Computed values

- Li2Rb2S3TeZn2 in C2: r2SCAN mixing enthalpy with respect to I-4m2 RbLiZnTe2 and I-4m2 RbLiZnS2 25.41 meV/atom
- intermetallic CoPd2(001) surface in Immm, 4.0 Å thick film: r2SCAN E_vac − E_F 4.4 eV